Computed values

When the etch step (*O)SiF3 + CHF3(g) → *OCHF2 + SiF4(g) (CHF3 breaking the last Si-O back bond; once the site has reacted with 1 HF) on amorphous SiO2 with a surface F coverage of 4.1 nm⁻² (four-coordinate Si site, Si-F = 1.56/1.57/1.57 Å and Si-O = 1.61 Å in the initial state, 1.61 Å bond dissociates, 1.45 nm² periodic cell) is calculated with transition-state theory on RPBE//r²SCAN+rVV10 (remark: r2SCAN+rVV10 missed its lab check on barriers; one patch of a glass that a learned potential made; one site of one small amorphous model; the surface is metastable, as it has a lower form), the log₁₀ of the barrier-crossing rate (s⁻¹ per free site) from the gas phase at 25 °C and 1 Torr is -53.9, the log₁₀ of the barrier-crossing rate (s⁻¹ per free site) from the gas phase at 250 °C and 1 Torr is -30.4 and the log₁₀ of the barrier-crossing rate (s⁻¹ per free site) from the gas phase at 600 °C and 1 Torr is -17.7. When the reaction Si3H8(g) → Si3H7* + H* (dissociative adsorption) at two bonded surface atoms (bare Si and bare Si) on otherwise H-passivated Si(110) surface (cell area 1.25 nm²) is calculated with transition-state theory on HSE06-D3(BJ)//r²SCAN+rVV10 with a CCSD(T) cluster correction (remark: r2SCAN+rVV10 missed its lab check on barriers), the log10 of the barrier-crossing rate in s⁻¹ per vacant site from the gas phase at 400 °C and 1 Torr is 0.6, the log10 of the barrier-crossing rate in s⁻¹ per vacant site from the gas phase at 600 °C and 1 Torr is 0.5, the log10 of the barrier-crossing rate in s⁻¹ per vacant site from the gas phase at 800 °C and 1 Torr is 0.5, the log10 of the barrier-crossing rate in s⁻¹ per vacant site from the gas phase at 1000 °C and 1 Torr is 0.5, the log10 of the first-order rate constant in s⁻¹ for barrier crossing from the adsorbed state at 400 °C is 8.3 and the log10 of the first-order rate constant in s⁻¹ for barrier crossing from the adsorbed state at 600 °C is 9.2.